compound  space group  case  method  result
orthorhombic SrNi3O4  No. 65  -  PBEsol+DMFT  max. long-lived d moment (PM state) 1.848 μB; largest instantaneous d-shell magnetic moment 1.906 μB
cubic Co2NiAl  No. 225  under uniaxial strain of +1.6% in the [111] direction  PBEsol+DMFT  max. long-lived d moment (PM state) 0.574 μB; largest instantaneous d-shell magnetic moment 1.472 μB; quasiparticle mass enhancement 2.011